{"compound": "intermetallic RuCo₄Ni₃(1 1 0) surface", "space_group": "Pmm2", "system": "film thickness 4.1 Å", "method": "PET-OMat-S (machine-learned potential)", "E_surf [J m⁻²]": 2.0}
{"compound": "η-Fe₅Si₃", "system": "Ga dopant on a Fe site (15-fold site), 1 in every 20 substituted", "method": "SCAN+rVV10", "remark": "doubtful: it includes the strain energy of another functional's geometry", "substitution energy E_sub [eV]": 1.0}
{"compound": "mercury zinc oxide HgZnO₂", "space_group": "R3̄m", "method": "SCAN+rVV10", "calculated bandgap [eV]": 1.0}
{"compound": "titanium bismuth selenide TiBiSe₂", "space_group": "P6̄m2", "system": "(112̄0) surface plane, film thickness 7.0 Å", "method": "GGA-PBEsol", "E_surf [J m⁻²]": 0.6}
{"compound": "silver thioaluminate (AgAlS₂)", "space_group": "P3m1", "system": "Ge dopant on an Al site, 5.56% Ge substitution", "observed": "undoped AgAlS2 (chalcopyrite, I-42d): band gap = 3.13 eV", "method": "HSE", "calculated width of the largest electronic gap close to E_F [eV]": 1.345, "calculated energy gap between occupied and unoccupied states [eV]": 0.000}
{"compound": "B4P2AsSb", "space_group": "R3m", "system": "(11-20) surface, 5.1 Å film", "method": "r²SCAN", "work function Φ [eV]": 5.5}
{"compound": "mercury thallium tin iodide HgTl₂SnI₄", "space_group": "C2/m", "system": "neutral He interstitial, 24-atom simulation cell, with respect to the elemental phases", "method": "r²SCAN", "formation energy [eV]": 0.4}
{"compound": "ruthenium silicide Ru₂Si", "space_group": "Pnma", "system": "(0 1 0) surface plane, film thickness 8.0 Å", "method": "r²SCAN", "density of states N(E) averaged over approximately E_F ± 0.2 eV [states/eV per atom]": 0.687}
{"compound": "Pd2Au6Al", "space_group": "C2/m", "system": "(100) surface, 14.1 Å film", "method": "GGA-PBEsol", "work function Φ [eV]": 5.1}
{"compound": "Ti5Ge3", "space_group": "P63/mcm", "system": "W substituting for Ti (8-fold site), 1 in 20", "method": "HSE", "substitution energy E_sub [eV]": 1.1}
{"compound": "intermetallic WPt₅(0 1 0) surface", "space_group": "Cmmm", "system": "film thickness 11.7 Å", "method": "r2SCAN+SOC", "density of states N(E) averaged over approximately E_F ± 0.2 eV [states/eV per atom]": 0.983}
{"compound": "lanthanum aluminum antimonide La₆AlSb₂", "space_group": "P6̄2m", "system": "(101̄0) surface plane, film thickness 7.3 Å", "method": "GGA-PBEsol", "density of states N(E) averaged over approximately E_F ± 0.2 eV [states/eV per atom]": 1.623}